Within r2SCAN+SOC, holes in Cu2In2SiS6 [Cc] (remark: The undoped crystal's own electrons and holes change the coefficient by 10 μV/K or more up to 10¹⁸ per cm³ at 600 K and up to 10¹⁹ at 900 K, and the second set's often at heavier doping and lower temperature too. Those values, of which some even have their sign reversed, hang on the gap, and on giving electrons and holes the same relaxation time. r2SCAN usually makes a gap too narrow. HSE06 gives these bands a gap of 1.69 eV) is found to have a Seebeck coefficient at 300 K (doping 1e+18 per cm³) of 605 μV/K, a Seebeck coefficient at 300 K (doping 1e+19 per cm³) of 409 μV/K, a Seebeck coefficient at 300 K (doping 1e+20 per cm³) of 229 μV/K and a Seebeck coefficient at 300 K (doping 1e+21 per cm³) of 100 μV/K.